Simulation summary

- Hf<sub>2</sub>Zr<sub>2</sub>S<sub>5</sub>Se<sub>3</sub> (Pm, #6): rev-vdW-DF2 volume per atom 23.3 A^3/atom
- Pb3Mg2Se5 (R-3m): r²SCAN mass per unit volume 6.854 g/cm³, mean distance to the closest neighbouring atom 2.924 Å, lattice parameter along the a axis 4.146 Å, c 52.00 Å, mean distance between the magnesium site and the 6 closest atoms 2.818 Å
- LiSc4Co2 (R-3m): r²SCAN (remark: doubtful: it relaxed to a cell whose proportions differ from the given one's by over 8%) volume per atom 17.8 A^3/atom
- Pt<sub>10</sub>GaPb (Pmmm, #47): PBEsol formation energy -0.14 eV per atom